Computed values

Compound, Symmetry, Case, Functional, "Mean lattice thermal conductivity at 300 K by the Boltzmann equation in r2SCAN, with one element's mass changed [W/(m K)]", "Lattice thermal conductivity in its best direction at 300 K by the Boltzmann equation in r2SCAN, with one element's mass changed [W/(m K)]", "Lattice thermal conductivity in its worst direction at 300 K by the Boltzmann equation in r2SCAN, with one element's mass changed [W/(m K)]", "Ratio of the best direction's lattice thermal conductivity to the worst's at 300 K by the Boltzmann equation in r2SCAN, with one element's mass changed", "Mean lattice thermal conductivity with one isotope of each element at 300 K by the Boltzmann equation in r2SCAN, with one element's mass changed [W/(m K)]", "Mean width of the phonons, as a share of their frequency, at 300 K by the Boltzmann equation in r2SCAN, with one element's mass changed [%]"
YMg2ZnN3, P63/mmc, "temperature: 300, mass of: Mg, mass: 65.4", "Boltzmann equation in r2SCAN, with Mg's mass set to 65.4", 11.10, 12.61, 8.07, 1.56, 11.79, 1.4